Computed values

[PBE] YGaAl2N4 [P3m1], -3% uniaxial strain along [0001]: lattice constant a = 3.323 Å, lattice constant c = 10.48 Å, density = 4.451 g/cm³, mean distance to the nearest neighbour = 1.941 Å, shortest distance from Y to its first shell of neighbours = 2.118 Å, longest distance from Y to its first shell of neighbours = 2.315 Å
[PBE] MgScGaO4 [R3m], +4.5% uniaxial strain along [0001]: lattice constant a = 3.290 Å, lattice constant c = 26.44 Å, density = 4.079 g/cm³, mean distance to the nearest neighbour = 2.004 Å, shortest distance from Mg to its first shell of neighbours = 1.989 Å, longest distance from Mg to its first shell of neighbours = 2.050 Å
[r2SCAN] LuNi2Si2 [I4/mmm, #139], (001)-plane biaxial strain: -2%: lattice constant a = 3.812 Å, lattice constant c = 9.622 Å, density = 8.278 g/cm³, mean distance to the nearest neighbour = 2.400 Å, shortest distance from Si to its first shell of neighbours = 2.265 Å, longest distance from Si to its first shell of neighbours = 2.365 Å
[PBE] ordered Ni3Ge0.5Si0.5 [P4/mmm, #123]: lattice constant a = 3.541 Å, lattice constant c = 7.084 Å, density = 8.465 g/cm³, mean distance to the nearest neighbour = 2.478 Å, shortest distance from Ni to its first shell of neighbours = 2.470 Å, longest distance from Ni to its first shell of neighbours = 2.539 Å